DFT results

Crystal, Space group, Case, Functional, Remark, Result
"β-Si3N4(0001) with 6.0 OH and 6.0 NH per nm², carrying the product of O-H* + Ru(EtCp)2 → O-Ru(EtCp)* + EtCpH", -, "H2 adsorbed, 1.50 nm² surface unit cell, gas-phase pressure of 10 Pa", transition-state theory on ωB97M-V//r²SCAN+rVV10, not checked against measurements; includes a rearrangement of the surface; the slab has a lower form, "base-10 logarithm of the equilibrium fractional coverage of the intact adsorbate at 250 °C, without reactions -6.9"
"TiN(111) capped by 1 ML O in the next-layer N positions, with one in three O bearing H", -, "reaction O-H* + Si(nPr)(OMe)3 → O-Si(nPr)(OMe)2* + MeOH (Si(nPr)(OMe)3 = trimethoxy(propyl)silane), 0.93 nm² surface unit cell, gas-phase pressure of 10 Pa", transition-state theory on r²SCAN+rVV10, not checked against measurements, Arrhenius activation energy for desorption of the gaseous product at 250 °C 0.50 eV; log10 of the attempt frequency for desorption of the volatile product in s⁻¹ at 250 °C 15.6; log10 k in s⁻¹ for the product desorption step at 250 °C 10.7
wurtzite-type Al0.67Sc0.33N with yttrium substituted on 8.33% of the cation sites, -, "ε = +3% (biaxial), (0001) film, Al28Sc16Y4N48 SQS supercell, collective wurtzite-to-wurtzite inversion via the layered-hexagonal geometry", DFT-r2SCAN, -, "½ΔP on switching, c-axis component 79.1 μC/cm²"
an isolated pair of neutral Rh and Hf atoms, -, "lowest electronic state found, head-on collision, by centre-of-mass energy", scalar-relativistic CCSD(T), "not checked against measurements; less sure, as one determinant describes the pair poorly", minimum approach distance at an energy of 3000 eV 0.526 Å
m-hafnium oxide, -, "Co interstitial defect (Co_i), lowest formation energy configuration for each q", DD-r²SCAN, the supercell may bias an open shell's anisotropy; not checked against measurements, "linear strain dependence of the formation energy under in-plane biaxial tension on (001), defect charge +3, Fermi level pinned at the valence band edge -109 meV/%; formation energy strain slope, uniaxial tension ∥ [100], q = +3, E_F − E_VBM = 0 11 meV/%"
"hydroxylated wurtzite ZnO(0001), with 5.6 bridging OH per nm²", -, "reaction O-H* + Sn(OMe)4 → O-Sn(OMe)3* + MeOH (first ligand exchange), 1.08 nm² cell", r²SCAN+rVV10, the polar slab has an unscreened field, "zero-point vibrational contribution to the energy of the activated complex, relative to the separated reactants -0.02 eV; zero-point energy correction to the reaction energy from the separated reactants to the separated products 0.04 eV"
reaction star-C4* → CCC* + C* on Al/Ir-terminated IrAl(110), -, star-C4: three bare carbon atoms around a fourth, harmonic transition-state theory on r²SCAN+rVV10//rev-vdW-DF2, the same calculation in rev-vdW-DF2 missed its lab check on barriers, "log10 k_f(200 °C) in s⁻¹ 5.4; log10 k_f(300 °C) in s⁻¹ 6.8; log10 k_f(400 °C) in s⁻¹ 7.8; lg(k_rev/s⁻¹) at 300 °C, site-normalised, unit coverages -1.3"
carbon, "Fd-3m, cubic", "substitutional vanadium, V relaxes away from the ideal site, net defect charge +1, phonon scattering by carriers not included", HSE06 (partly with r²SCAN force constants) + T-matrix and Boltzmann transport, "the same calculation in r2SCAN missed its lab check on dopants that give free carriers; from a small supercell, whose images affect the defect strongly", "κ_ph (T = 300 K, n_def = 1 × 10¹⁷ cm⁻³) 2590 W/(m·K); lattice component of the thermal conductivity at room temperature with 1 × 10¹⁸ defects per cm³ 2390 W/(m·K); κ_lat(300 K) at a defect concentration of 1×10¹⁹ cm⁻³ 1610 W/(m·K); lattice thermal conductivity at room temperature for a defect concentration of 1 × 10²⁰ cm⁻³ 637 W/(m·K)"